Simulation summary

crystal; space group; method; remark; ΔH_mix relative to KCuC2 (P4/mmm) and KAgC2 (P4/mmm) [meV atom⁻¹]
monoclinic Ag2CuK3C6; C2/m, no. 12; HSE06; doubtful: it includes the strain energy of another functional's geometry; 0.634